DFT results

According to r2SCAN on HSE06 geometries, Li(Zn)–Zn(Ga) in monoclinic InGaZnO4 [P2/m] (Ga and Zn ordered in rows, charge -1, spin 1/2, about C1 symmetry, nucleus: Zn with 5 O at 1.98 to 2.24 Å, part of the defect, 2.01 Å from the atom with the most spin) has a quadrupole coupling eQVzz/h of ⁶⁷Zn of 7.95 MHz and a net spin on the atom (in its Voronoi cell) of -0.001 electrons.
According to DD-PBE0 on HSE06 geometries, Os on Zn's site in wurtzite ZnO [P63mc] (charge +1, spin 3/2, about Cs symmetry, nucleus: Zn with 4 O at 1.92 to 2.07 Å, 2.96 Å from the atom with the most spin, mean of 2 alike) (remark: the ground state is unsure) has a quadrupole coupling eQVzz/h of ⁶⁷Zn of 27.5 MHz and a net spin on the atom (in its Voronoi cell) of 0.006 electrons.